DFT results

amorphous InGaZnO4 (cooled at 270 K/ps), O atom (bonded to 2 In, 1 Ga and 1 Zn at 1.90 to 2.25 Å), defect-free, quenched sample 8
functional: LAK on r²SCAN geometries
remark: such values missed their lab check; a learned potential made the glass
C_Q(¹⁷O): 3.66 MHz